DFT results

Mg2MnAu9 (P4/mmm), neutral Au vacancy (site 1 of 4), 24-atom cell, from the pure elements
functional: r2SCAN
formation energy E_f: 0.68 eV

Cu3Au-type MnPt3, (311) surface, d_slab = 4.7 Å
functional: SevenNet-0 (machine-learned potential)
specific surface energy: 1.67 J/m2